ωB97M-V/C-PCM//B3LYP-D4 gives the aqueous cleavage of the Al-O bond of Al(OH)2(H2O)-OSi(OH)3 (a cluster model of a silicate of Al) by oxalic acid (with 3 extra explicit water molecules and 1 M etchant, route where the new group first attaches to the metal) (remark: this method missed its lab check; includes the metal's uptake of water; the metal may hold too few waters; forms with a further bridge, which can be much lower, were left out) a Gibbs energy of the reactant complex relative to the separated reactants (25 °C) of -20.1 kJ/mol and a Gibbs energy of the first transition state relative to the separated reactants (Al-O forms, 25 °C) of 19.1 kJ/mol.
ωB97M-V/SMD//B3LYP-D4 predicts that the aqueous reaction SiH(OH)2-NHSiH3 + F⁻ + NH4⁺ (Si–N cleavage, silicon nitride cluster model) (associative mechanism, 3 additional explicit waters, preformed etchant complex at 1 mol/L) (remark: this method missed its lab check) has a Gibbs energy of the reactant complex relative to the separated reactants (25 °C) of 17.2 kJ/mol, a Gibbs energy of the first transition state relative to the separated reactants (Si-F forms, 25 °C) of 33.7 kJ/mol, a Gibbs energy of the first intermediate relative to the separated reactants (adduct, 25 °C) of 26.5 kJ/mol, a Gibbs energy of the second transition state relative to the separated reactants (H transfer, 25 °C) of 57.8 kJ/mol, a Gibbs energy of the second intermediate relative to the separated reactants (adduct, 25 °C) of 12.6 kJ/mol and a Gibbs energy of the third transition state relative to the separated reactants (Si-N breaks and H transfer, 25 °C) of 17.6 kJ/mol.
r2SCAN-D4/SMD//B3LYP-D4 gives Si–N bond cleavage by HF2⁻ at SiF2-NH in the SiF2NH(SiH2NH) ring (silicon nitride cluster model) in aqueous solution (1 M etchant, 3 more waters treated explicitly, associative channel) (remark: this method missed its lab check) a Gibbs energy of the reactant complex relative to the separated reactants (25 °C) of 22.9 kJ/mol, a Gibbs energy of the first intermediate relative to the separated reactants (adduct, 25 °C) of -21.6 kJ/mol, a Gibbs energy of the second transition state relative to the separated reactants (2 H transfers, 25 °C) of -24.0 kJ/mol, a Gibbs energy of the second intermediate relative to the separated reactants (adduct, 25 °C) of -73.4 kJ/mol, a Gibbs energy of the third intermediate relative to the separated reactants (adduct, 25 °C) of -74.9 kJ/mol and a Gibbs energy of the third transition state relative to the separated reactants (Si-N breaks, 25 °C) of -72.1 kJ/mol.
LC-ωPBE-D3(BJ)/SMD//B3LYP-D4 predicts that neutral aqueous hydrolysis of SiF3–OSiH3 (a cluster mimicking SiO2) at the Si–O bond (1 further explicit water, in pure water, associative path) (remark: this method missed its lab check) has a Gibbs energy of the reactant complex relative to the separated reactants (25 °C) of 21.1 kJ/mol, a Gibbs energy of the first intermediate relative to the separated reactants (adduct, 25 °C) of 15.4 kJ/mol, a Gibbs energy of the second transition state relative to the separated reactants (2 H transfers, 25 °C) of 52.3 kJ/mol, a Gibbs energy of the second intermediate relative to the separated reactants (adduct, 25 °C) of 28.1 kJ/mol, a Gibbs energy of the third transition state relative to the separated reactants (Si-O breaks, 25 °C) of 36.1 kJ/mol and a Gibbs energy of the product complex relative to the separated reactants (25 °C) of 25.2 kJ/mol.